Simulation summary

r²SCAN predicts that Ta3Ga (Cmcm) has a ΔH$_f$ of -0.18 eV/atom. mBEEF predicts that ordered Ta$_{0.5}$Nb$_{0.5}$Ir$_3$ (P-6m2) (1/1 superlattice) has a ΔH$_f$ of -0.70 eV/atom.